First-principles data

PtSi4 in P4/nbm
functional: PBE
a-axis length: 5.750 Å
lattice parameter c: 4.618 Å
calculated density: 6.687 g cm⁻³
average nearest-neighbor distance: 2.507 Å
minimum nearest-neighbour distance: 2.507 Å

h-ZrRuP in P-62m, As substituting for P (next to 3 Ru and 6 Zr), 16.7% As
functional: r2SCAN
a-axis length: 6.489 Å
lattice parameter c: 3.806 Å
mean dopant–neighbour distance over the 9 closest atoms: 2.694 Å
volume change per atom: 1.269 %

Au3Cu in P4/mmm
functional: PBEsol
a-axis length: 2.836 Å
lattice parameter c: 7.762 Å
calculated density: 17.41 g cm⁻³
average nearest-neighbor distance: 2.710 Å
minimum nearest-neighbour distance: 2.668 Å

SnSi2O6 in C2, V substituting for Sn, 1 in 4
functional: PBEsol
a-axis length: 9.250 Å
cell parameter along the b axis: 4.873 Å
lattice parameter c: 5.634 Å
mean dopant–neighbour distance over the 4 closest atoms: 1.779 Å
volume change per atom: -0.098 %

trigonal Pt₃SSe₃Te₂ in P3m1
functional: PBE+D3(BJ)
a-axis length: 3.844 Å
lattice parameter c: 14.62 Å

Ga4NAs2Sb in Pmm2, Cd substituting for Ga (next to 2 N), 1 in 16
functional: r2SCAN
a-axis length: 3.842 Å
cell parameter along the b axis: 7.900 Å
lattice parameter c: 5.496 Å
mean dopant–neighbour distance over the 2 closest atoms: 2.435 Å
volume change per atom: 0.921 %

MgZn3O4 in P3m1, In substituting for Zn (site 1 of 3), 16.7% In
functional: PBE
a-axis length: 3.320 Å
lattice parameter c: 10.81 Å
mean dopant–neighbour distance over the 4 closest atoms: 2.217 Å
volume change per atom: 4.513 %

HfSi2N4 in Imma, Sb substituting for Si (4-fold site), 25% Sb
functional: r2SCAN
a-axis length: 5.724 Å
cell parameter along the b axis: 6.165 Å
lattice parameter c: 8.985 Å
mean dopant–neighbour distance over the 4 closest atoms: 2.120 Å
volume change per atom: 13.47 %

hexagonal Ru₇Rh₃ in P6̄m2
functional: PBEsol
a-axis length: 2.694 Å
lattice parameter c: 21.33 Å

trigonal SnGe₂ in P3̄m1, tin-site antimony (SbSn), 1 in 8
functional: PBE
a-axis length: 4.290 Å
lattice parameter c: 10.65 Å
mean dopant–neighbour distance over the 4 closest atoms: 2.794 Å
volume change per atom: 0.766 %

InAlSb2 in P3m1
functional: PBEsol
a-axis length: 4.470 Å
lattice parameter c: 7.363 Å

monoclinic In₃AlN₄ in Pm
functional: PBE
a-axis length: 5.602 Å
cell parameter along the b axis: 3.444 Å
lattice parameter c: 6.012 Å
calculated density: 6.119 g cm⁻³
average nearest-neighbor distance: 2.038 Å
mean interatomic distance between aluminum and its 4 nearest neighbouring atoms: 1.960 Å

kesterite Cu₂ZnSnS₄, tin-site aluminum (AlSn), 1 in 4
functional: PBEsol
a-axis length: 5.340 Å
lattice parameter c: 10.75 Å
mean dopant–neighbour distance over the 4 closest atoms: 2.283 Å
volume change per atom: -1.788 %

monoclinic GeSi₇ in C2/m, silicon-site indium (InSi) (site 5 of 5), 7.14% In
functional: PBE
a-axis length: 15.66 Å
cell parameter along the b axis: 7.844 Å
lattice parameter c: 5.616 Å
mean dopant–neighbour distance over the 4 closest atoms: 2.577 Å
volume change per atom: 3.720 %

monoclinic BiSb₃Se₆ in Cm
functional: rev-vdW-DF2
a-axis length: 7.087 Å
cell parameter along the b axis: 4.088 Å
lattice parameter c: 19.12 Å
calculated density: 6.332 g cm⁻³
average nearest-neighbor distance: 2.868 Å
mean interatomic distance between selenium and its 3 nearest neighbouring atoms: 2.893 Å

orthorhombic LiLaTi₂O₆ in Pmm2, titanium-site niobium (NbTi), 1 in 8
functional: r2SCAN
a-axis length: 3.913 Å
cell parameter along the b axis: 7.815 Å
lattice parameter c: 3.903 Å
mean dopant–neighbour distance over the 6 closest atoms: 1.977 Å
volume change per atom: 0.734 %

tetragonal CaNiZnP₂ in I4̄m2
functional: PBEsol
a-axis length: 3.860 Å
lattice parameter c: 10.37 Å
calculated density: 4.860 g cm⁻³
average nearest-neighbor distance: 2.481 Å
minimum nearest-neighbour distance: 2.350 Å

Ru3MnO8 in C2/m
functional: PBE
a-axis length: 9.024 Å
cell parameter along the b axis: 6.097 Å
lattice parameter c: 4.514 Å

monoclinic HfTiO₄ in P2₁
functional: PBEsol
a-axis length: 4.945 Å
cell parameter along the b axis: 5.034 Å
lattice parameter c: 5.113 Å

sellaite (MgF₂), fluorine-site sulfur (SF), 1 in 16
functional: PBEsol
a-axis length: 4.761 Å
lattice parameter c: 3.106 Å
mean dopant–neighbour distance over the 3 closest atoms: 2.360 Å
volume change per atom: 6.730 %

Tl3NbS2Se2 in Fmm2
functional: PBE
a-axis length: 10.80 Å
cell parameter along the b axis: 11.55 Å
lattice parameter c: 7.955 Å

rhombohedral SnSi₇C₈ in R3m
functional: r2SCAN
a-axis length: 3.139 Å
lattice parameter c: 61.88 Å

cubic SnSe₂O₆ in Pa3̄, tin-site aluminum (AlSn), 1 in 4
functional: PBE
a-axis length: 8.290 Å
mean dopant–neighbour distance over the 6 closest atoms: 1.910 Å
volume change per atom: -3.368 %

zinc-blende GaAs in F-43m, Ge substituting for Ga, 6.25% Ge
functional: r2SCAN
a-axis length: 5.691 Å
mean dopant–neighbour distance over the 4 closest atoms: 2.509 Å
volume change per atom: 1.154 %